Computed values

According to DFT-r2SCAN, RuNiCoW (Pmmm) has a density of states at the Fermi level of 0.50 per eV per atom.